DFT results

When interstitial O at the asymmetric 40.5° grain boundary (5 -14 3)/(-5 -13 6) (Σ23) in bcc Mo (site ranked 1 of 86 from the most stable by a learned potential, 0.66 solute atoms per nm²) is calculated with LAK + Landauer transport (remark: the same calculation in r2SCAN missed its lab check on pure metals' clean boundaries), the ΔγGB (specific resistance change from the clean GB) is 0.035 fΩ m², the RA product is 1.01 fΩ m², the average electron reflection coefficient, incident from the (5 -14 3) grain is 54.6 %, the average electron reflection coefficient, incident from the (-5 -13 6) grain is 53.9 % and the Landauer–Büttiker conductance per unit area is 0.5365 ×10¹⁵ S/m².
When an isolated pair of neutral Zn and Y atoms (lowest electronic state found, the interaction energy over the bare nuclei's repulsion) is calculated with scalar-relativistic r²SCAN (remark: not checked against measurements), the screening function at an interatomic distance of 0.6 Å is 0.0371, the screening function at an interatomic distance of 0.7 Å is 0.0237, the screening function at an interatomic distance of 0.8 Å is 0.0156, the screening function at an interatomic distance of 0.9 Å is 0.0107, the screening function at an interatomic distance of 1 Å is 0.00759 and the screening function at an interatomic distance of 1.1 Å is 0.00544.
We ran HSE06 on interstitial N in 3C-SiC in F-43m (neutral, 1 unpaired electron) (remark: from a small supercell, whose images affect the defect strongly) and found that its N self-force constant along the softest principal axis is 4.0 eV/Å², its intermediate principal value of the onsite force-constant tensor Φii of the nitrogen atom is 43.6 eV/Å² and its on-site force constant of N along the stiffest direction is 50.7 eV/Å².
When the gas-phase dissociative ionization e⁻ + SiMe(NH2) → SiMe + NH2⁺ + 2 e⁻ is calculated with PBE0-D3(BJ)//ωB97X-D3(BJ) (remark: not checked against measurements), the reaction threshold energy from thermochemistry at 0 K is 15.48 eV.
We ran r2SCAN on an O atom (bonded to 2 In and 1 Ga; 3.41 Å from the defect) at an O vacancy holding one H (charge +1; as H on metal; the missing O was bonded to 1 In, 1 Ga and 1 Zn; nearest metals Ga at 1.8 Å, Zn at 1.9 Å, In at 2.2 Å, Zn at 3.2 Å and Ga at 3.2 Å) in non-crystalline InGaZnO4 formed by cooling at 270 kelvin per picosecond (remark: such values missed their lab check; a learned potential made the glass) and found that its ¹⁷O quadrupolar coupling constant C_Q is 4.95 MHz and its EFG asymmetry parameter η is 0.15.
When an m-HfO2 (010) slab in vacuum (P21/c, 6 cation layers) (HCl uptake: 2 per 26 Å² per face) is calculated with r²SCAN+rVV10 (remark: not checked against measurements; sensitive to the arrangement of H; the k-mesh can miss a band edge), the IP (average of both sides) is 7.86 eV, the E_vac − E_CBM averaged over both faces is 3.86 eV and the calculated energy gap (counting any surface states) is 4.00 eV.
When the reaction O-[C3H9Si]* + MoO2Br2 → O-MoOBr2(O[C3H9Si])* at a full inhibitor layer of (dimethylamino)trimethylsilane (bound by SiMe3(NMe2) + H* → SiC3H9* + C2H7N; 2.8 per nm²) on non-crystalline SiO2 with 4.1 surface OH groups per square nanometer (supercell area 1.45 nm², p_gas = 10 Pa) is calculated with transition-state theory on rev-vdW-DF2//r²SCAN+rVV10 (remark: not checked against measurements; one patch of a glass that a learned potential made; the product can fall back, so it assumes a further step that takes 1 s; the slab has a lower form; with estimated vibrations), the log10 of the net rate per site in s⁻¹ at 250 °C, ignoring competing reactions is -14.3, the log10 of the net rate per site in s⁻¹ at 400 °C, ignoring competing reactions is -13.7 and the log10 of the net rate per site in s⁻¹ at 550 °C, ignoring competing reactions is -13.8.
We ran r2SCAN on B on Mg's site next to B on Mg's site in MgO in Fm-3m (charge 0, C2 symmetry, local vibrational mode: the 4th highest of 6, shared by the defect's B and B) (remark: its lab check passed, but had no case like this; the structure may be metastable in r2SCAN) and found that its harmonic vibrational frequency is 774 1/cm and its vibrational frequency in the harmonic approximation with boron-10 substituted for both of the defect's boron-11 atoms is 798 1/cm.
When the gas-phase dissociation MeCHO → CH2CHO + H (parent molecule: acetaldehyde) is calculated with r²SCAN-D4//ωB97X-D3(BJ) (remark: not checked against measurements), the bond dissociation energy at 0 K is 3.81 eV.
When the gas-phase reaction WF6(PMe3) → WF6 + PMe3 is calculated with r²SCAN-D4//PBE0-D3(BJ) (remark: this method missed its lab check), the bond-breaking enthalpy at 298 K is 64.7 kJ mol⁻¹.
When interstitial Ru in diamond cubic Si in Fd-3m (charge +1, spin 1/2, about D2d symmetry, nucleus: Si with 4 Si at 2.36 Å, 6.11 Å from the atom with the most spin, mean of 8 alike) is calculated with HSE06 (remark: the isotropic part lacks core polarization), the ²⁹Si a_iso is -1.44 MHz and the anisotropic part b of the silicon-29 hyperfine interaction (where A∥ = a + 2b) is -0.57 MHz.
We ran LAK on r²SCAN geometries on an O atom (bonded to 3 Ga at 1.91 to 2.00 Å) in amorphous Ga-Zn-O with Ga:Zn = 5:1 (quenched, defect-free, sample ID 1) (remark: such values missed their lab check; a learned potential made the glass) and found that its ¹⁷O quadrupolar coupling constant C_Q is 3.07 MHz.
We ran RPBE//rev-vdW-DF2 on Ir(PF3)* on Si-terminated IrSi(011) (setting with b < a < c) (remark: the same calculation in rev-vdW-DF2 missed its lab check) and found that its formation energy referenced to solid Ir and gas-phase HF, PH3 and H2 is -1.65 eV.
When the gas-phase reaction WF5Cl → WF5 + Cl is calculated with a collision-limit estimate on PBE0-D3(BJ) (remark: not checked against measurements), the log10 k∞ (s⁻¹), upper bound, 200 °C is -17.5, the log10 k∞ (s⁻¹), upper bound, 300 °C is -11.3 and the log10 k∞ (s⁻¹), upper bound, 400 °C is -7.0.
We ran RPBE//rev-vdW-DF2 on cleavage of hydrogen from surface-bound CH3NCH2, with CH3NCH and H both staying adsorbed, on Al3Ti(110) terminated by aluminum and found that its ETS − EIS, with the adsorbed reactant as initial state is 0.61 eV and its TS energy vs. gas-phase reactant is 0.22 eV.
We ran r2SCAN on an O atom (neighbours Ga at 1.81 Å (which has 4 O), In at 2.04 Å (5 O), In at 2.22 Å (6 O); 2.91 Å from the defect) at an O vacancy holding one H (charge -1; as H on metal; the missing O was bonded to 1 In and 2 Ga; nearest metals Ga at 1.8 Å, In at 2.0 Å, Ga at 2.7 Å, Ga at 3.0 Å and Ga at 3.5 Å) in amorphous In-Ga oxide (In:Ga = 3:1) (remark: not checked against measurements; a learned potential made the glass; it may ionize in a larger cell; metals trap two of the electrons, and in HSE06 such forms are almost never as stable as charge +1; without the cell's charged background, about 0.2 eV higher per unit of positive charge; with the core hole its sign may differ) and found that its initial-state O 1s core-level binding energy shift relative to the O average in the defect-free film is -0.47 eV and its initial-state O 1s core-level binding energy shift relative to the same atom in the defect-free structure is -0.94 eV.
We ran optB88-vdW//rev-vdW-DF2 on the reaction Mo(NH2)F2* → MoF2* + NH2* on Mo/N-terminated β-Mo2N(001) (remark: this method puts whole depositions too far uphill) and found that its reaction energy at infinite separation of the adsorbed species is 0.21 eV.
When Sb substituting for one Cu atom at a depth of 3.6 Å in Cu(100) is calculated with rev-vdW-DF2 (remark: this method missed its lab check on pure metals), the substitutional incorporation energy (Sb source: gaseous SbH3 minus 3/2 H2, Cu sink: crystalline Cu) is -0.84 eV and the ΔE_seg (this site minus the equivalent site at 5.4 Å depth) is 0.02 eV.
We ran r2SCAN on Ru_Ta in Ta2C in P-3m1, no. 164 (remark: not checked against measurements) and found that its heat of solution of ruthenium (references: bulk Ru and bulk Ta) is 1.86 eV.
We ran r2SCAN on Pd2MgCa2 in Immm, no. 71 (remark: not checked against measurements) and found that its fraction of the Fermi surface area on open sheets is 96 % and its fraction of the total Fermi surface area in closed hole pockets is 4 %.
We ran a collision-limit estimate on PBE0-D3(BJ) on the gas-phase reaction SH → S + H (remark: not checked against measurements) and found that its log10 k∞ (s⁻¹), upper bound, 200 °C is -23.6, its log10 k∞ (s⁻¹), upper bound, 300 °C is -16.8 and its log10 k∞ (s⁻¹), upper bound, 400 °C is -12.1.
We ran rev-vdW-DF2 on cleavage of iodine from surface-bound SiFI2, with SiFI and I both staying adsorbed, on tetragonal MoSi2(112) terminated by silicon (remark: not checked against measurements) and found that its reaction energy at infinite separation of the adsorbed species is -0.30 eV.
When the reaction MoF6 → MoF5* + F* on Al2O3 (amorphous, bare surface) (supercell area 1.11 nm², p_gas = 10 Pa) is calculated with transition-state theory on HSE06-D3(BJ)//r²SCAN+rVV10 (remark: r2SCAN+rVV10 missed its lab check on sticking probabilities; a higher saddle may lie on the way; one patch of a glass that a learned potential made; the adsorbed molecule has a nearly broken bond; the product can fall back, so it assumes a further step that takes 1 s), the log10 of the net rate per site in s⁻¹ at 150 °C, ignoring competing reactions is 2.4, the log10 of the net rate per site in s⁻¹ at 250 °C, ignoring competing reactions is 2.2, the log10 of the net rate per site in s⁻¹ at 350 °C, ignoring competing reactions is 2.1 and the log10 of the net rate per site in s⁻¹ at 450 °C, ignoring competing reactions is 2.1.
When Al on Sn's site in free-standing monolayer 1T-SnS2 is calculated with r²SCAN+rVV10+SOC (remark: one charge is never the lowest in HSE06 (negative U); such values missed their lab check), the transition level ε(+1/0) measured from the VBM is 0.77 eV, the transition level ε(+1/0) measured down from the CBM is 1.18 eV, the ε(+1/0) − E_vac is -6.34 eV, the transition level ε(0/-1) measured from the VBM is 0.44 eV, the transition level ε(0/-1) measured down from the CBM is 1.51 eV and the ε(0/-1) − E_vac is -6.67 eV.
We ran HSE06 at r²SCAN's lattice on B_i in zinc blende Si0.5Ge0.5 (an ordered alloy, charge +1, C3v symmetry, local vibrational mode: the 3rd highest of 3 found about its light atoms, mostly of atoms other than the defect's B, 2-fold degenerate, in a phonon gap) (remark: its lab check passed, but had no case like this; the structure may be metastable in r2SCAN; further local modes may be missing) and found that its vibrational wavenumber in the harmonic approximation using a cell with 64 sites and a single k point is 269 1/cm.
We ran r2SCAN on a free-standing 1.07 nm thick (001) film of TiSi2 in Fddd (with a the shortest axis and c the longest, 5 atomic layers, with 5.1 F atoms/nm² adsorbed in an ordered layer on the top face, 300 K, current along [1-10], by projection on atomic spheres) and found that its relative contribution of adsorbed fluorine to the ballistic conductance is 1.1 %, its proportion of the total ballistic conductance G_bal on the Ti and Si atoms of plane 1 from the top is 16.0 %, its proportion of the total ballistic conductance G_bal on the Ti and Si atoms of plane 2 from the top is 17.9 %, its proportion of the total ballistic conductance G_bal on the Ti and Si atoms of plane 3 from the top is 18.1 %, its proportion of the total ballistic conductance G_bal on the Ti and Si atoms of plane 4 from the top is 15.8 % and its proportion of the total ballistic conductance G_bal on the Ti and Si atoms of plane 5 from the top is 31.1 %.
When the Si-O bond-breaking step in wet etching of Sn silicate by aqueous H3PO4 (cluster model Si(OH)3-OSn(OH)3) (associative attack at 1 molar etchant, with 3 more water molecules included explicitly) is calculated with r²SCAN-D4/SMD//B3LYP-D4 (remark: this method missed its lab check; includes the metal's uptake of water; the metal may hold too few waters; forms with a further bridge, which can be much lower, were left out), the G(reactant complex) − G(separated reactants) at 25 °C is -53.3 kJ mol⁻¹, the free energy of the Si–O bond-forming transition state TS1 relative to the isolated reactants at 25 °C is -14.9 kJ mol⁻¹, the ΔG(INT1, adduct) at 25 °C relative to separated reactants is -22.1 kJ mol⁻¹, the G_rel of the 2nd TS (H transfer, 25 °C, reference: reactants at infinite separation) is -16.2 kJ mol⁻¹, the relative free energy at 25 °C of the adduct formed as the second intermediate, with the sum of the isolated reactants set to zero is -13.9 kJ mol⁻¹ and the ΔG(INT3, adduct) vs. separated reactants at 25 °C is -2.7 kJ mol⁻¹.
We ran PBEsol on rutile TiO2 with 2 Ti replaced by La and 1 oxygen vacancy in a supercell of 8 formula units ((101) film with in-plane lattice fixed to MoO2, most favorable arrangement found, P1 symmetry, in the ideal rutile frame, one domain, fixed-cell response at 0 K) (remark: the same calculation in r2SCAN+rVV10 missed its lab check; the rutile cell is probably only metastable; the rutile cell is partly reconstructed; for one orientation of the dopants; undoped rutile TiO2 comes out much too soft) and found that its out-of-plane dielectric constant between fields of ±1 MV/cm is 32.2, its field-induced polarization perpendicular to the film at 1 MV/cm, for the stiffer field polarity is 2.75 μC/cm² and its dielectric energy storage density under 1 MV/cm perpendicular to the film for the stiffer field sign is 1.37 J/cm³.
We ran transition-state theory on HSE06-D3(BJ)//r²SCAN+rVV10 on the reaction O-H* + Ru(EtCp)2 → O-Ru(EtCp)* + EtCpH (Ru(EtCp)2 = bis(ethylcyclopentadienyl)ruthenium) at a full inhibitor layer of 3-hexyne (bound by hexyne + H* → C6H11*; 2.7 per nm²), less one molecule per cell, on non-crystalline TiO2 with 4.1 surface OH groups per square nanometer (supercell area 1.46 nm², p_gas = 10 Pa) (remark: not checked against measurements; an unconfirmed saddle; one patch of a glass that a learned potential made; the separated products may be too high; with estimated vibrations) and found that its log10 of the net rate per site in s⁻¹ at 150 °C, ignoring competing reactions is -18.4, its log10 of the net rate per site in s⁻¹ at 250 °C, ignoring competing reactions is -15.2 and its log10 of the net rate per site in s⁻¹ at 350 °C, ignoring competing reactions is -13.0.
When Pd3Si in Pnma, no. 62 (after r2SCAN structural relaxation, unit cell with c < a < b) is calculated with r²SCAN+SOC, the average carrier speed at the Fermi level is 4.70 ×10⁵ m/s.
When the third transition state in the aqueous cleavage of the Si-N bond of Si(OSiH3)(NH2)2-NHSiH3 (a cluster model of silicon oxynitride) by HF with H3O⁺ (3 further explicit waters, etchant at 1 mol/L, its parts already together, associative path; at this point: Si-O forms) is calculated with B3LYP-D4/C-PCM, the Si–N(leaving group) distance is 1.713 angstrom, the absolute value of the imaginary frequency is 60 1/cm, the length of the forming Si–O bond is 3.182 angstrom and the ∠(forming bond, bond to LG) is 178 °.
We ran r2SCAN on an O atom (bonded to 1 In, 1 Ga and 2 Zn; 3.87 Å from the defect) at interstitial H (charge +1; as a hydroxyl; nearest metals Zn at 2.5 Å, Zn at 2.5 Å, In at 2.5 Å, Ga at 2.8 Å and Ga at 2.8 Å) in amorphous In-Ga-Zn oxide (In:Ga:Zn = 4:2:3) (remark: such values missed their lab check; a learned potential made the glass) and found that its ¹⁷O quadrupolar coupling constant C_Q is 1.49 MHz and its EFG asymmetry parameter η is 0.28.